- a-InGaZnO4, O atom (bonded to 3 In and 1 Ga; 3.70 Å from the defect) at interstitial H (charge -1; as a hydroxyl; nearest metals Ga at 2.5 Å, Ga at 2.7 Å, In at 2.7 Å, Zn at 2.7 Å and Ga at 2.8 Å): r²SCAN (remark: such values missed their lab check; a learned potential made the glass; it may ionize in a larger cell; metals trap two of the electrons, and in HSE06 such forms are almost never as stable as charge +1; includes a lasting rearrangement of the glass) ¹⁷O quadrupolar coupling constant C_Q 2.68 MHz, asymmetry parameter η of the electric field gradient tensor 0.69
- orthorhombic LuPt2Si [Pnma, #62], r²SCAN geometry, cell setting with c < b < a: r2SCAN with spin–orbit coupling ballistic-limit conductance per cross-sectional area, current crossing the (111) plane 0.305 ×10¹⁵ S/m²